Computed values

[N12] CuPt₂ in Pnma, No. 62: density of states within about 0.4 eV of the Fermi energy = 0.849 states/eV per atom
[GFN1-xTB (tight binding)] CGe₇Si₄ in Cm, No. 8, neutral Ge vacancy (V_Ge) (site 2 of 7), 36-atom cell: density of states within about 0.4 eV of the Fermi energy = 0.236 states/eV per atom